{"compound": "HfO₂(-111) (monoclinic, hydroxylated, 2.3 terminal OH nm⁻² + 2.3 bridging OH nm⁻²)", "system": "C atom (bonded to H, O and C, and to O of the surface) of intact adsorbed MeCHO, coverage 0.76 per nm²", "method": "r²SCAN on r²SCAN+rVV10 geometries", "remark": "a bond of the surface opens", "Bader charge of C (ground state) [e]": 1.03, "Bader charge of C (with the core hole, counting its charge) [e]": -0.05, "adsorbate's gain of Bader electrons with the core hole (which overstates the charge transfer)": 0.63}
{"compound": "amorphous SiO2 with 4.1 Si-CH3 per nm²", "system": "C atom (in a molecule with no bond to the surface; bonded to 3 H and N; one of 8 alike) of intact adsorbed Zr(NMe2)4, coverage 0.69 per nm²", "method": "r²SCAN on r²SCAN+rVV10 geometries", "remark": "one small patch, and a learned potential made the glass", "Bader charge of C (ground state) [e]": 0.42, "Bader charge of C (with the core hole, counting its charge) [e]": -0.74, "adsorbate's gain of Bader electrons with the core hole (which overstates the charge transfer)": 0.03, "range of the initial-state C 1s shifts over the like atoms (highest less lowest) [eV]": 0.31}
{"compound": "pristine ruthenium (0001) substrate", "system": "C atom (in C6H5S; bonded to H and 2 C, and to Ru of the surface; C-C 1.43 to 1.44 Å, C-surface Ru 2.55 Å; one of 2 alike) of reacted PhSH (split into C6H5S (on Ru) and H (on Ru)), coverage 0.99 per nm²", "method": "r²SCAN on r²SCAN+rVV10 geometries", "remark": "other products may be lower", "Bader charge of C (ground state) [e]": -0.15, "Bader charge of C (with the core hole, counting its charge) [e]": -1.22, "adsorbate's gain of Bader electrons with the core hole (which overstates the charge transfer)": 0.86, "range of the initial-state C 1s shifts over the like atoms (highest less lowest) [eV]": 0.19}
{"compound": "amorphous Al2O3 with 7.2 OH per nm²", "system": "C atom (bonded to 3 H and B; C-B 1.61 Å) of intact adsorbed BMe3, coverage 0.90 per nm²", "method": "r²SCAN on r²SCAN+rVV10 geometries", "remark": "one small patch, and a learned potential made the glass; the surface is metastable, as it has a lower form", "Bader charge of C (ground state) [e]": -0.56, "Bader charge of C (with the core hole, counting its charge) [e]": -1.32, "adsorbate's gain of Bader electrons with the core hole (which overstates the charge transfer)": 0.07}
{"compound": "Ir(111), with a quarter layer of O in fcc hollows (2×2)", "system": "C atom (bonded to 3 H and C; one of 2 alike) of intact adsorbed acetone, coverage 0.98 per nm²", "method": "r²SCAN on r²SCAN+rVV10 geometries", "Bader charge of C (ground state) [e]": -0.03, "Bader charge of C (with the core hole, counting its charge) [e]": -1.15, "adsorbate's gain of Bader electrons with the core hole (which overstates the charge transfer)": 0.46, "range of the initial-state C 1s shifts over the like atoms (highest less lowest) [eV]": 0.24}
{"compound": "pristine molybdenum (110) substrate", "system": "C atom (bonded to H, 2 C and Hf; C-C 1.42 to 1.47 Å, C-Hf 2.47 Å) of intact adsorbed HfCp2Me2, coverage 0.89 per nm²", "method": "r²SCAN on r²SCAN+rVV10 geometries", "remark": "partly dissociated, with a bond stretched by over 18%; at best metastable, as a reacted form is lower", "Bader charge of C (ground state) [e]": -0.24, "Bader charge of C (with the core hole, counting its charge) [e]": -1.28, "adsorbate's gain of Bader electrons with the core hole (which overstates the charge transfer)": 0.86}